Calculated properties

Formula & Space group & Case & Theory & Remark & Result \\
\hline
amorphous indium gallium zinc oxide with an atomic ratio of In:Ga:Zn = 4:2:3 & - & O atom (neighbours In at 2.12 Å (which has 6 O), In at 2.14 Å (5 O), In at 2.20 Å (6 O), Zn at 2.26 Å (5 O)), defect-free, quenched sample 4, 1 eV broadening, energy scale calibrated to ZnO's measured peak & r²SCAN with half a core hole & not checked against measurements; a learned potential made the glass & O K-edge absorption cross section at the 1st of 2 peaks 1.09 Mb; X-ray absorption cross-section σ at the 2nd of 2 O K-edge peaks 1.00 Mb \\
carbon-doped oxide (SiCOH) with one CH3 for every three Si (amorphous Si30C10O55H30 model) & - & one Ne atom, at one cell's lowest site, centred 2.57 Å from the nearest atom of the undisturbed glass, closest contact Ne to H 2.65 Å, at rest & r²SCAN+rVV10 & the glass is a bond-switching model & Bader atomic charge Q(Ne) -0.02 e; maximum displacement magnitude among the glass matrix atoms 0.09 angstrom; E_strain (glass) 0.00 eV \\
the gas-phase dissociation AlHMe2⁻ → AlMe2⁻ + H & - & - & ωB97M-V//ωB97X-D3(BJ) & not checked against measurements; the ion is at best metastable & dissociation energy D_0 2.66 eV \\
β-Si3N4(0001) with 6.0 NH2 and 6.0 NH per nm² & - & surface N atom (bonded to 2 H and Si, and to Si of the adsorbate; level with the adsorbate-free surface's top heavy atom) beside intact adsorbed SiH2I2, coverage 0.67 per nm² & r²SCAN on r²SCAN+rVV10 geometries & - & Q_Bader of N (ground state) -1.71 e; Bader charge on core-ionised N, counting the hole's positive charge -1.53 e \\
an isolated pair of neutral H and Sr atoms & - & lowest electronic state found, head-on collision, by centre-of-mass energy & scalar-relativistic CCSD(T) & not checked against measurements & internuclear separation at closest approach for E = 1 eV 1.463 angstrom; internuclear separation at closest approach for E = 3 eV 1.316 angstrom; internuclear separation at closest approach for E = 10 eV 1.050 angstrom; internuclear separation at closest approach for E = 100 eV 0.517 angstrom; internuclear separation at closest approach for E = 300 eV 0.3204 angstrom; internuclear separation at closest approach for E = 1000 eV 0.1773 angstrom \\
individual Se atom on a suspended single-layer h-BN membrane with an isolated nitrogen monovacancy & - & the relaxed defect's two sides differ, and one is called the upper & rev-vdW-DF2 on r²SCAN+rVV10 geometries & barely checked against measurements & adsorption energy E_ads at the most favourable site (referenced to the free atom, positive means bound) 4.80 eV; energy relative to an adatom on the pristine sheet (at its deepest site) -4.13 eV \\
C & No. 227 & substitutional O on the C site at the 90° Shockley partial dislocation, Burgers vector 1/6⟨112⟩, line along ⟨110⟩, glide plane (111), core structure: glide set, with the double-period reconstruction, one defect per 10.1 Å of line & HSE06 on r²SCAN geometries & the same calculation in r2SCAN missed its lab check in Si & binding energy to the dislocation (positive = attractive) at a Fermi level 0.01 eV above the VBM 2.06 eV; binding energy to the dislocation (positive = attractive) at a Fermi level 4.81 eV above the VBM 4.21 eV \\
amorphous indium gallium zinc oxide with an atomic ratio of In:Ga:Zn = 3:2:1 & - & Ga atom (bonded to 4 O; 3.86 Å from the defect) at an O vacancy holding one H (charge +1; as H on metal; the missing O was bonded to 2 In and 2 Ga; nearest metals In at 2.0 Å, Ga at 2.3 Å, In at 2.3 Å, Ga at 2.4 Å and In at 2.9 Å) & LAK on r²SCAN geometries & such values missed their lab check; a learned potential made the glass; the sign means little, as η is near 1 & ⁷¹Ga quadrupolar coupling constant C_Q -14.9 MHz \\
gaseous CHClBrI⁺ & - & doublet, rearranged, cation of: bromochloroiodomethane & ωB97X-D3(BJ) & - & net Hirshfeld spin population at the H site 0.00; net Hirshfeld spin population at the Cl site 0.00; net Hirshfeld spin population at the Br site 0.35; net Hirshfeld spin population at the I site 0.64 \\
a-SiO2 with a surface OH coverage of 4.1 per nm² & - & bis(cyclopentadienyl)cobalt adsorbed, 1.45 nm² cell, gas at 10 Pa & transition-state theory on optB88-vdW//r²SCAN+rVV10 & not checked against measurements; one patch of a glass that a learned potential made; the slab has a lower form & lg θ_eq for molecular adsorption at 250 °C, with no reactions considered -3.6 \\
heavily molybdenum-doped β-Ga2O3 (C2/m) with dopants occupying 4.17% of the gallium sites (1.6×10²¹ atoms/cm³) & - & periodic array of neutral dopants, site beside 6 O, at the undoped r2SCAN lattice, no spin-orbit coupling & r2SCAN & not checked against measurements & electron–dopant scattering potential (rms matrix element × cell volume) for states 0.67 Å⁻¹ apart and 1.21 eV from the band edge 47 eV Å³ \\
a-In-Zn-O (cation ratio In:Zn = 1:3) & - & Zn atom (bonded to 4 O; 3.73 Å from the defect) at an O vacancy (charge +2; the missing O was bonded to 1 In and 3 Zn; nearest metals In at 2.1 Å, Zn at 2.3 Å, Zn at 2.7 Å, Zn at 3.1 Å and Zn at 3.2 Å) & r2SCAN & such values missed their lab check; a learned potential made the glass & zinc-67 quadrupolar coupling C_Q 25.8 MHz; asymmetry η_Q of the quadrupole coupling tensor 0.84 \\
amorphous indium gallium zinc oxide with an atomic ratio of In:Ga:Zn = 2:1:2 & - & O atom (bonded to 3 In and 1 Ga; 3.28 Å from the defect) at an O vacancy holding one H (charge +1; as H on metal; the missing O was bonded to 1 In, 1 Ga and 2 Zn; nearest metals Zn at 2.0 Å, Zn at 2.0 Å, Ga at 2.2 Å, In at 2.9 Å and Zn at 3.1 Å) & LAK on r²SCAN geometries & such values missed their lab check; a learned potential made the glass; includes a lasting rearrangement of the glass & ¹⁷O quadrupole coupling constant (C_Q) 2.94 MHz \\
a shorted capacitor of wurtzite Al0.75Sc0.25N (0001) between N-ended TaN(111) electrodes & - & 8 cation planes thick, ordered alloy with zigzag chains of the rarer cation, rock-salt TaN strained to fit the film, abrupt single-domain model & RPBE on r²SCAN+rVV10 geometries & the same calculation in HSE06 missed its lab check; an electrode reconstructed & conduction-band offset from the electrode Fermi level (P away from the interface) 1.63 eV; electron barrier height for polarization directed toward the interface 2.02 eV; hole injection barrier at the electrode from which the polarization points away 2.23 eV; E_F − E_V at the interface that the polarisation points towards 1.84 eV \\
pristine W(110) & - & Mo(C6H6)2 adsorbed on a full inhibitor layer of butanethiol (bound by BuSH → C4H9* + S* + ½ H2; 2.7 per nm²), less one molecule per cell,, 1.48 nm² cell & transition-state theory on optB88-vdW//r²SCAN+rVV10 & not checked against measurements; a structure isn't fully relaxed; the inhibitors move aside, over an unknown barrier; with estimated vibrations & activation energy for molecular desorption from the Arrhenius equation at 250 °C 2.90 eV; log10 of the molecular desorption rate constant in s⁻¹ at 150 °C -17.0; log10 of the molecular desorption rate constant in s⁻¹ at 250 °C -10.4; log10 of the molecular desorption rate constant in s⁻¹ at 350 °C -5.9 \\
gas-phase reaction [GaH2(SH)]2 → 2 GaH2(SH) & - & - & a collision-limit estimate on r²SCAN-D4//PBE0-D3(BJ) & not checked against measurements & log10 of the upper-bound first-order rate constant (s⁻¹) in the high-pressure limit at 200 °C 4.8; log10 of the upper-bound first-order rate constant (s⁻¹) in the high-pressure limit at 300 °C 7.2; log10 of the upper-bound first-order rate constant (s⁻¹) in the high-pressure limit at 400 °C 8.9 \\
gaseous Zn(OH) & - & name: hydroxozinc & binary-encounter-Bethe (BEB) theory on Hartree-Fock orbitals with an ωB97M-V threshold & not checked against measurements & Maxwellian electron-impact ionization rate coefficient at T_e = 2 eV 2.2e-16 m³/s; Maxwellian electron-impact ionization rate coefficient at T_e = 3 eV 1.4e-15 m³/s; Maxwellian electron-impact ionization rate coefficient at T_e = 5 eV 7.5e-15 m³/s; Maxwellian electron-impact ionization rate coefficient at T_e = 10 eV 3.5e-14 m³/s \\
reaction Ir(EtCp)(cod)* → Ir(EtCp)* + cod* on Si-terminated IrSi(011) (axes b < a < c) & - & cod: 1,5-cyclooctadiene & optB88-vdW//rev-vdW-DF2 & the same calculation in rev-vdW-DF2 missed its lab check; the path may rise further; the barrier may be far too high, as the path may not begin at the reactant's lowest pose; only an estimate, as no saddle converged & intrinsic activation energy of the surface step, from the adsorbed reactant 0.80 eV; TS energy vs. gas-phase reactant -0.70 eV \\
sinoite (Si2N2O) & - & Ti(Si), charge -2, spin 1, about C1 symmetry, nucleus: Si with 1 O at 1.64 Å and 3 N at 1.65 to 1.75 Å, 3.07 Å from the atom with the most spin & PBEsol on HSE06 geometries & this charge is never the stable one; the ground state is unsure & N↑ − N↓ in the atom's Voronoi cell 0.015 electrons \\
Ge & Fd-3m & Al on Ge's site at the extrinsic stacking fault on (111), charge 0, with its carrier, as in a heavily doped crystal & HSE06 on r²SCAN geometries (VASP) & not checked against measurements; the cell has little or no gap & ΔE_seg (site adjacent to the fault plane, nearest position, negative = segregation favored) -0.029 eV \\
a-In-Ga-O (cation ratio In:Ga = 1:1) & - & In atom (bonded to 5 O; 2.71 Å from the defect) at interstitial H (charge -1; as a hydroxyl; nearest metals Ga at 2.3 Å, In at 2.5 Å, In at 2.7 Å, In at 2.7 Å and In at 2.9 Å) & HSE06 on r²SCAN geometries & such values missed their lab check, which had only other elements; a learned potential made the glass; metals trap two of the electrons, and in HSE06 such forms are almost never as stable as charge +1 & nuclear quadrupole interaction constant C_Q(¹¹⁵In) -205 MHz \\
F-for-O substitution in amorphous In-Ga oxide with 1 In to every 5 Ga & - & Fermi level at the conduction band minimum, against ½F2 and ½O2 & HSE06 (relaxed in HSE06) & a learned potential made the glass; not checked against measurements; some of its traps are shallow in r2SCAN, and may ionise in a larger cell & site-to-site variation (standard deviation) of ΔH_f for the defect with charge -1 0.37 eV \\
Ti on Si sites at the (211) twin boundary in C11b WSi2 & - & one solute atom per 0.85 nm² & r2SCAN & not checked against measurements & solute-induced change in the work of separation per solute atom in the Rice-Wang model, lowest-energy site on either fracture surface (negative = embrittling) 1.06 eV; change in work of separation per unit area (solute at its most stable site on either fracture surface) 0.20 J m⁻²; energy to transfer the solute from a substitutional site in bulk WSi2 to its most stable site on either fracture surface -1.40 eV \\
3C-SiC (F-43m) with N on 0.926% of the C sites (4.5×10²⁰ cm⁻³) & - & periodic array of neutral dopants, at the undoped r2SCAN lattice, no spin-orbit coupling & r2SCAN & not checked against measurements & dopant-induced shift of the lowest CBM sublevel -0.066 eV; spectral weight of the lowest level of the split conduction band edge 33 %; ΔE of the second-lowest split CBM level (doped minus undoped) -0.007 eV; spectral weight of the second-lowest sublevel of the split CBM 67 % \\